amorphous InGaZnO4 (cooled at 3 K/ps), O atom (bonded to 2 In and 1 Ga; 3.81 Å from the defect) at an O vacancy holding two H (charge 0; as two H on metals; the missing O was bonded to 2 In, 1 Ga and 1 Zn; nearest metals Ga at 1.7 Å, Zn at 2.0 Å, In at 2.2 Å, In at 2.6 Å and Zn at 3.3 Å); r2SCAN meta-GGA (remark: not checked against measurements; a learned potential made the glass; with the core hole its sign may differ); initial-state O 1s binding-energy shift (relative to its element's mean in the defect-free film) -0.02 eV; initial-state O 1s binding-energy shift (relative to the same atom without the defect) 0.14 eV
amorphous In-Ga-Zn oxide (In:Ga:Zn = 5:1:6), O atom (bonded to 2 In and 1 Zn; 3.28 Å from the defect) at an O vacancy (charge +2; the missing O was bonded to 1 In, 1 Ga and 2 Zn; nearest metals Zn at 2.0 Å, Ga at 2.1 Å, In at 2.3 Å, Zn at 2.8 Å and Zn at 3.0 Å); r2SCAN meta-GGA (remark: not checked against measurements; a learned potential made the glass; without the cell's charged background, about 0.2 eV higher per unit of positive charge; with the core hole its sign may differ); initial-state O 1s binding-energy shift (relative to its element's mean in the defect-free film) -0.10 eV; initial-state O 1s binding-energy shift (relative to the same atom without the defect) 0.07 eV
amorphous In-Ga-Zn oxide (In:Ga:Zn = 1:3:6), O atom (bonded to 1 Ga and 2 Zn; 2.71 Å from the defect) at interstitial H (charge -1; as H on metal; nearest metals Ga at 1.6 Å, Ga at 2.3 Å, Zn at 2.6 Å, Zn at 3.1 Å and Zn at 3.3 Å); r2SCAN meta-GGA (remark: not checked against measurements; a learned potential made the glass; usually not the lowest form at this charge; without the cell's charged background, about 0.2 eV higher per unit of positive charge; with the core hole its sign may differ); initial-state O 1s binding-energy shift (relative to its element's mean in the defect-free film) -0.51 eV; initial-state O 1s binding-energy shift (relative to the same atom without the defect) -0.16 eV